{"compound": "amorphous InGaZnO4 of low density (4.75 g/cm³)", "system": "In atom (bonded to 5 O at 2.07 to 2.23 Å), defect-free, quenched sample 5", "method": "LAK on r2SCAN geometries", "remark": "such values missed their lab check, which had only other elements; a learned potential made the glass", "C_Q (e²qQ/h) of ¹¹⁵In [MHz]": 404}
{"compound": "subsurface interstitial O under the Al/Ir-terminated IrAl(110) surface", "system": "the most weakly bound atom of an adsorbed layer of 9.8 O atoms/nm² (5 per cell), with the others left on the surface, most stable site up to 2.15 Å deep", "method": "rev-vdW-DF2", "O local vibrational mode (LVM) frequency, lowest of three, host frozen [cm^-1]": 392, "median of the three oxygen vibration frequencies in the rigid-lattice approximation [cm^-1]": 490, "O local vibrational mode (LVM) frequency, highest of three, host frozen [cm^-1]": 571}
{"compound": "gas-phase dissociative ionization e⁻ + PCl2(OSiMe3) → PCl(OSiMe3) + Cl⁺ + 2 e⁻", "method": "B2GP-PLYP-D3(BJ)//ωB97X-D3(BJ)", "remark": "not checked against measurements", "reaction threshold energy from thermochemistry at 0 K [eV]": 16.33}
{"compound": "the gas-phase oxidative addition Fe(CO)4 + H2 → FeH2(CO)4", "method": "PBE0-D3(BJ)//ωB97X-D3(BJ)", "remark": "the same calculation in ωB97M-V missed its lab check on activation energies", "TS enthalpy at 298 K relative to separated reactants (singlet pathway, step 2 of 2) [kJ/mol]": -54.0}
{"compound": "3-hexyne adsorbed on dried amorphous SiO2, with strained, exposed Si and 1.4 free OH per nm²", "system": "coverage 0.69 per nm², reacted: 1 of its C on 1 Si, 1 of its C on 1 O, inserted into a surface bond, and in the surface 1 Si-O bond opened", "method": "r2SCAN+rVV10", "remark": "this method missed its lab check; one small patch, and a learned potential made the glass; the surface is metastable, as it has a lower form; other products may be lower", "reactive chemisorption energy, gas-phase reference (negative = exothermic) [eV]": -2.05}
{"compound": "wurtzite AlN", "space_group": "P63mc", "system": "Ge on Al's site, charge -1, no free-carrier scattering, 1e20 defects/cm³, averaged over directions", "method": "HSE06 (partly with r2SCAN force constants) + T-matrix and Boltzmann transport", "remark": "the same calculation in r2SCAN missed its lab check on dopants that give free carriers; the defect's scattering is probably a little low", "kL (T = 300 K, boundary scattering length 20 nm) [W/m-K]": 26.6, "kL (T = 300 K, boundary scattering length 100 nm) [W/m-K]": 50.5, "kL (T = 300 K, boundary scattering length 1000 nm) [W/m-K]": 71.9}
{"compound": "reaction H2* + O* → OH* + H* on Mo/N-terminated β-Mo2N(001)", "method": "optB88-vdW//rev-vdW-DF2", "remark": "not checked against measurements", "reaction energy for separately adsorbed reactants and products [eV]": 0.07}
{"compound": "amorphous Al2O3 with 7.2 OH per nm²", "system": "reaction FC6H4NH2 → C6H5FN* + H* (by N-H scission), 1.11 nm² cell", "method": "r2SCAN+rVV10", "remark": "one patch of a glass that a learned potential made; the slab has a lower form", "dTS(H–O) of the bond formed in the reaction [angstrom]": 1.14, "dTS(N–Al) of the bond formed in the reaction [angstrom]": 1.91, "dTS(N–H) of the bond cleaved in the reaction [angstrom]": 1.46, "lower limit of the transition-state imaginary frequency [cm^-1]": 642}
{"compound": "6-atom manganese nucleus on the surface of monolayer MoS2", "system": "unreacted with the surface", "method": "r2SCAN+rVV10", "remark": "this method missed its lab check", "energy of the heaped or upright form less the flat-lying form [eV]": -0.16}
{"compound": "an O vacancy in a stack of amorphous Al2O3 between Ru(0001) electrodes", "system": "3.6 Å from the electrode's outer plane at interface 2, in the amorphous Al2O3, at a site bonded to 3 Al, 10.5×10¹³ per cm²", "method": "HSE06", "remark": "one site in one model; run without spin; only its sign was checked against measurements", "electron barrier shift (positive for an increase in effective work function) [eV]": -0.01}
{"compound": "Al1 Ru1", "space_group": "No. 221", "system": "in shear on (123) along [11-1], other stresses relaxed", "method": "r²SCAN", "remark": "run without spin, though a magnetic state lies lower at the highest stress", "ρv² of the slowest elastic wave under 14% shear strain [GPa]": 68.9, "ρv² of the slowest elastic wave under 17.5% shear strain [GPa]": 53.7}
{"compound": "B2 Os1 Sc1", "space_group": "No. 62", "system": "r2SCAN structure, axes b < a < c", "method": "LAK + Boltzmann transport with a constant relaxation time", "remark": "the same calculation in r2SCAN missed its lab check on Hall coefficients for a constant mean free path", "low-field Hall coefficient R0 for H ∥ a at T = 295 K [×10⁻¹⁰ m³/C]": -21.0, "ordinary RH at 295 K (H ∥ b, low-field limit, negative if electron-like) [×10⁻¹⁰ m³/C]": 3.60, "low-field ordinary Hall coefficient RH at 295 K for B ∥ c [×10⁻¹⁰ m³/C]": 4.15, "directionally averaged low-field Hall coefficient R0 at T = 295 K [×10⁻¹⁰ m³/C]": -4.40}